## Sc5Ga3N8 (space group Pmmm)
DFT (PBEsol) results
calculated band gap: 0.60 eV

## MoN (space group #194), ε_biax = +1.2% in the (10-10) plane
PET-OMAD-S (machine-learned potential) results
energy relative to the unstrained cell: 5.783 meV/atom
mean in-plane stress, positive in tension: 7.733 GPa